Computed values

Compound, Symmetry, Case, Functional, a* minus b* in the CIE L*a*b* colour space
tetragonal LaMgGeSi, I4₁/amd, -, r2SCAN, 0.7
cubic YZr₃Ir₂, Fd3̄m, -, r2SCAN, 0.9
sudburyite (palladium antimonide), -, -, r2SCAN, -13.2
Y4Ge2N, I4/mmm, -, r2SCAN, -15
tetragonal Hf₂NbIn, P4/mmm, -, r²SCAN+rVV10, 8.4
trigonal Fe₇Ni₂, P3̄m1, -, r2SCAN, -3.5
tetragonal ZrCuGeAs, P4/nmm, -, r2SCAN, -5.3
tetragonal Mg₂ZrSn, P4/mmm, -, r2SCAN, -0.6
orthorhombic PrRe₄Si₂, Cmmm, "wavelength: 633, thickness: 10", PBEsol, 7.2
trigonal Ti₃MoGa₂, P3̄m1, -, r2SCAN, 0.5
rhombohedral Sc₂Ga₂S, R3̄m, -, r2SCAN, -11.3
hexagonal ScZrN, P6̄m2, -, r2SCAN, -5.8
tetragonal ErCu₂Ga₂, P4/nmm, -, r2SCAN, -3.8
orthorhombic RhCuGa₂, Cmme, -, r2SCAN, 1.2
tetragonal CoRu₆Si, P4/mmm, -, r2SCAN, -2.0
Ni3Sn-type Ti₃In, -, -, r2SCAN, 1.5